Computed values

Al₃BN₂As₂ (space group Cm, No. 8) / HSE06 / calculated band gap: 0.53 eV
ordered Si₀.₅Ge₀.₅ (space group P6̄m2, No. 187), at 3 GPa / M06-SX / volume: 20.2 Å³/atom
KIn2 (space group Imma) / SOGGA / formation energy: -0.11 eV/atom
NaAl₂S₃I (space group Cm, No. 8) / mTASK (remark: doubtful) / mean electron effective mass: 0.56 m_e
AuGeP (space group R3m, No. 160) / r2SCAN / lowest optical phonon at the zone centre (negative if imaginary): 86.84 cm⁻¹
BiGaAlAs₃ (space group C222₁, No. 20) / r2SCAN / density: 5.471 g/cm³ / mean distance to the nearest neighbour: 2.531 Å / lattice constant a: 6.110 Å / lattice constant b: 17.61 Å / lattice constant c: 5.987 Å / mean distance from the Bi site to its 4 nearest neighbours: 2.852 Å
Ru₅NiAl₆ (space group P4/mmm, No. 123) / PET-OMat-S (machine-learned potential) / volume: 13.3 Å³/atom
SiGeN₂O (space group P1, No. 1), +0.75% biaxial strain in the (001) plane / M11 / calculated smallest direct gap: 10.85 eV
MgLa₃Y₂ (space group P4/mmm, No. 123) / rev-vdW-DF2 / volume: 33.9 Å³/atom
Nb₃MoS₈ (space group R3m, No. 160) / rVV10 / density of states within about 0.4 eV of the Fermi level: 0.668 states/eV per atom
Mg₂Sc₂Zr (space group I4/mmm, No. 139) / TM / calculated band gap: 0.00 eV
Ca₂CuO₂I (space group R3̄m, No. 166) / r2SCAN / mean electron effective mass: 1.00 m_e
BaZn₃In (space group I4mm, No. 107) / PBEsol / lattice constant a: 4.632 Å / lattice constant c: 10.72 Å / density: 6.471 g/cm³ / mean distance to the nearest neighbour: 2.794 Å
La2Pd2PSbO2 (space group P4mm) / PBEsol / bulk modulus: 87 GPa
Sn3Mg3S5Te (space group P3m1) / MACE-MPA-0 (machine-learned potential) / formation energy: -0.80 eV/atom
Pb₂ZnSnSe₄ (space group R3̄m, No. 166) / PBEsol / volume: 25.2 Å³/atom